DFT results

According to HSE06 (partly with r2SCAN force constants) + T-matrix and Boltzmann transport, a Pt_Si center in 4H-carborundum (hexagonal Si position in the 4H lattice, charge q = -1, 3 unpaired e⁻, free-carrier scattering omitted, defects at 1E20/cm3, directional avg.) (remark: the same calculation in r2SCAN missed its lab check on dopants that give free carriers; the defect's scattering is probably a little low; leaves out scattering by the defect's spin or reorientation; from a small supercell, whose images affect the defect strongly) has a phonon thermal conductivity at room temperature with mean free paths limited to 20 nm by boundary scattering of 26.0 W/(m·K), a phonon thermal conductivity at room temperature with mean free paths limited to 100 nm by boundary scattering of 56.5 W/(m·K) and a phonon thermal conductivity at room temperature with mean free paths limited to 1000 nm by boundary scattering of 89.1 W/(m·K).